At the DFT-r2SCAN level, a substitutional magnesium impurity at the zirconium site (Mg$_\text{Zr}$) (next to 12 Zn and 4 Zr) in ScZn$_8$Zr$_3$ [P3m1, no. 156] (1 in 9) shows a lattice parameter a of 5.215 Å, a c-axis lattice parameter of 8.376 Å, a doped-site bond distance d$_{avg}$, averaged over the 16 nearest neighbours of 3.076 Å and a volume change per atom of -0.247 %.